formula	case	method	remark	result
gaseous NH2Cl	name: chloroamine	PBE0-D3(BJ)//ωB97X-D3(BJ)	not checked against measurements	adiabatic ionization potential 9.42 eV; adiabatic electron affinity EA_ad (anion fragments into a weakly bound complex) 1.43 eV; anion vertical detachment energy (anion consists of loosely bound fragments) 3.96 eV
gaseous BMe2(NEt2)	name: (diethylamino)dimethylborane	r²SCAN-D4//ωB97X-D3(BJ)	not checked against measurements	adiabatic ionization potential 7.91 eV
gaseous WF3	name: tungsten trifluoride	CCSD(T)//ωB97X-D3(BJ)	not checked against measurements; includes a large, rough spin-orbit shift; a ground state's spin is unsure	adiabatic ionization potential 8.51 eV
gaseous BH(NH2)2	name: diaminoborane	CCSD(T)//ωB97X-D3(BJ)	not checked against measurements	adiabatic ionization potential 9.38 eV
gaseous Ga(CH2tBu)Cl2	name: dichloro(neopentyl)gallium	ωB97M-V//ωB97X-D3(BJ)	not checked against measurements	adiabatic ionization potential 9.48 eV; electron affinity E(optimized neutral) − E(optimized anion) 1.15 eV; anion vertical electron detachment energy (VEDE) 2.34 eV
gaseous SeCl(NEtMe)	name: chloro(ethylmethylamido)selenium	ωB97M-V//ωB97X-D3(BJ)	not checked against measurements; the ion is at best metastable	adiabatic ionization potential 8.04 eV
gaseous InH3(SMe2)	name: (dimethyl sulfide)trihydridoindium	CCSD(T)//ωB97X-D3(BJ)	not checked against measurements; DFT may falsely share the charge between the ion's pieces	adiabatic IE to a weakly bound cationic complex of fragments 8.32 eV
gaseous SiClI3	name: chlorotriiodosilane	ωB97M-V//ωB97X-D3(BJ)	not checked against measurements	adiabatic ionisation energy to the rearranged cation 9.29 eV; vertical electron affinity EA_v 0.58 eV; electron affinity E(optimized neutral) − E(optimized anion) 1.67 eV; anion vertical electron detachment energy (VEDE) 2.75 eV
gaseous MoCl2Br3	name: tribromodichloromolybdenum	CCSD(T)//ωB97X-D3(BJ)	not checked against measurements; a ground state's spin is unsure	adiabatic ionization potential 8.89 eV
gaseous Zn(NEtMe)	name: (ethylmethylamido)zinc	PBE0-D3(BJ)//ωB97X-D3(BJ)	not checked against measurements; the ion is at best metastable	adiabatic ionization potential 7.04 eV
gaseous c-C5F10	name: decafluorocyclopentane	r²SCAN-D4//ωB97X-D3(BJ)	-	adiabatic ionization potential 11.22 eV
gaseous CrO2Br2	name: dibromodioxochromium	ωB97M-V//ωB97X-D3(BJ)	not checked against measurements; unsure, as CCSD(T) disagrees; the double hybrid and the other functionals disagree	adiabatic ionisation energy to the rearranged cation 10.64 eV; vertical electron affinity EA_v 3.79 eV; electron affinity E(optimized neutral) − E(optimized anion) 4.25 eV; anion vertical electron detachment energy (VEDE) 4.63 eV
gaseous Ga(NMe2)2	name: bis(dimethylamido)gallium	B2GP-PLYP-D3(BJ)//ωB97X-D3(BJ)	not checked against measurements	adiabatic ionization potential 6.13 eV; vertical electron affinity EA_v 1.03 eV; electron affinity E(optimized neutral) − E(optimized anion) 1.57 eV; anion vertical electron detachment energy (VEDE) 1.90 eV
gaseous Si(SiMe3)Cl2	name: dichloro(trimethylsilyl)silicon	ωB97M-V//ωB97X-D3(BJ)	-	adiabatic ionization potential 6.62 eV
gaseous ZrH2(SH)	name: dihydrido(sulfanyl)zirconium	ωB97M-V//ωB97X-D3(BJ)	not checked against measurements	adiabatic ionization potential 7.18 eV
gaseous ZrCl3I	name: trichloroiodozirconium	B2GP-PLYP-D3(BJ)//ωB97X-D3(BJ)	not checked against measurements	adiabatic ionization potential 9.84 eV; electron affinity E(optimized neutral) − E(optimized anion) 1.64 eV
gaseous Cr(acac)3	name: tris(acetylacetonato)chromium	PBE0-D3(BJ)//ωB97X-D3(BJ)	not checked against measurements; a ground state's spin is unsure	adiabatic ionization potential 7.40 eV; electron affinity E(optimized neutral) − E(optimized anion) 0.29 eV; anion vertical electron detachment energy (VEDE) 1.91 eV
gaseous CHF2CF2	name: 1,1,2,2-tetrafluoroethyl radical	r²SCAN-D4//ωB97X-D3(BJ)	-	adiabatic ionization potential 8.98 eV
gaseous MoCl(OiPr)	name: chloro(isopropoxo)molybdenum	ωB97M-V//ωB97X-D3(BJ)	not checked against measurements	adiabatic ionization potential 7.25 eV
gaseous Si(NEt2)(OMe)	name: (diethylamido)(methoxo)silicon	ωB97M-V//ωB97X-D3(BJ)	not checked against measurements	adiabatic ionization potential 7.91 eV
gaseous c-C3F6O	name: hexafluoropropylene oxide	PBE0-D3(BJ)//ωB97X-D3(BJ)	not checked against measurements	adiabatic ionisation energy to the rearranged cation 10.58 eV; electron affinity (adiabatic, anion rearranged) 1.78 eV; vertical detachment energy of the isomerized anion 4.84 eV
gaseous GaMe(SiCl3)	name: methyl(trichlorosilyl)gallium	ωB97M-V//ωB97X-D3(BJ)	not checked against measurements	adiabatic ionization potential 6.42 eV
gaseous CH3CF2	name: 1,1-difluoroethyl radical	CCSD(T)//ωB97X-D3(BJ)	-	adiabatic ionization potential 7.76 eV; electron affinity E(optimized neutral) − E(optimized anion) 0.73 eV
gaseous ZnCl(CO)	name: carbonylchlorozinc	ωB97M-V//ωB97X-D3(BJ)	not checked against measurements; a ligand is only loosely held, with no true bond	adiabatic ionization potential 7.13 eV